DFT results

BaSrHfTiO₆ (F4̄3m) / PBEsol+U (remark: doubtful: it includes the strain energy of another functional's geometry) / alloy formation enthalpy from the Fm3̄m parent compounds BaSrTi₂O₆ and BaSrHf₂O₆ 0.203 meV atom⁻¹